According to r²SCAN-D4//ωB97X-D3(BJ), the gas-phase ligand exchange Al(CH3)2Cl + BH3 → AlH(CH3)Cl + BH2CH3 (remark: not checked against measurements) has a reaction enthalpy at 298 K of -9.0 kJ/mol.
At the ωB97M-V//ωB97X-D3(BJ) level, the gas-phase abstraction Ru(chd)(CO)3 + OH → Ru(cyclo[CH2CHCHCHCHCH])(CO)3 + H2O (chd: 1,3-cyclohexadiene) (remark: this method missed its lab check on transition metals' reaction enthalpies) shows a reaction enthalpy at 298 K of -124.6 kJ/mol, a Gibbs energy of reaction at 100 °C and 1 bar of -134.5 kJ/mol, a Gibbs energy of reaction at 200 °C and 1 bar of -137.2 kJ/mol, a Gibbs energy of reaction at 300 °C and 1 bar of -139.8 kJ/mol and a Gibbs energy of reaction at 400 °C and 1 bar of -142.5 kJ/mol.
At the CCSD(T)//PBE0-D3(BJ) level, the gas-phase reaction ReO3(OtBu) → ReO3(OH) + Me2C=CH2 (remark: not checked against measurements) shows a reaction enthalpy at 298 K of 89.4 kJ/mol.
According to r²SCAN-D4//PBE0-D3(BJ), the gas-phase reaction SiH3(NEt2) + NH3 → SiH2(NH2)(NEt2) + H2 has a reaction enthalpy at 298 K of -58.1 kJ/mol.
At the ωB97M-V//PBE0-D3(BJ) level, the gas-phase reaction Ru(acac)2 + H2O → Ru(OH)(acac) + Hacac (acac: acetylacetonato) (remark: not checked against measurements; a ground state's spin is unsure; a structure keeps a stray imaginary mode) shows a reaction enthalpy at 298 K of 157.6 kJ/mol, a Gibbs energy of reaction at 298 K and 1 bar of 135 kJ/mol, a Gibbs energy of reaction at 500 K and 1 bar of 118 kJ/mol and a Gibbs energy of reaction at 700 K and 1 bar of 102 kJ/mol.
At the r²SCAN-D4//PBE0-D3(BJ) level, the gas-phase reaction V(NtBu)(OiPr)3 → V(NtBu)H(OiPr)2 + Me2CO (remark: not checked against measurements) shows a reaction enthalpy at 298 K of 183.8 kJ/mol.
According to optB88-vdW//PBE0-D3(BJ), the gas-phase reaction Al(MeCp)(CH3)2 → AlH(CH3)2 + cyclo[C(CH2)CHCHCHCH] (remark: the same calculation in ωB97M-V missed its lab check) has a reaction enthalpy at 298 K of 169.6 kJ/mol.
According to optB88-vdW//PBE0-D3(BJ), the gas-phase reaction AlHF2 → AlHF + F (remark: not checked against measurements) has a reaction enthalpy at 298 K of 657.0 kJ/mol.
At the ωB97M(2)//PBE0-D3(BJ) level, the gas-phase reaction Ta(NEtMe)5 → TaH(NEtMe)4 + MeN=CHMe (remark: not checked against measurements) shows a reaction enthalpy at 298 K of 142.7 kJ/mol.
According to CCSD(T)//PBE0-D3(BJ), the gas-phase reaction GeH3(OiPr) → GeH2 + iPrOH (remark: not checked against measurements) has a reaction enthalpy at 298 K of 170.1 kJ/mol.
At the ωB97M-V//PBE0-D3(BJ) level, the gas-phase reaction SiH3(NSi2H6) + NH3 → SiH3(NH2) + disilazane (NSi2H6: disilylamido) (remark: not checked against measurements) shows a reaction enthalpy at 298 K of 14.3 kJ/mol, a Gibbs energy of reaction at 298 K and 1 bar of 7 kJ/mol, a Gibbs energy of reaction at 500 K and 1 bar of 1 kJ/mol and a Gibbs energy of reaction at 700 K and 1 bar of -4 kJ/mol.
According to RPBE//PBE0-D3(BJ), the gas-phase reaction Rh(Me-amd)(CO)2 → Rh(Me-amd)(CO) + CO (Me-amd: N,N'-dimethylacetamidinate) (remark: not checked against measurements) has a reaction enthalpy at 298 K of 204.6 kJ/mol.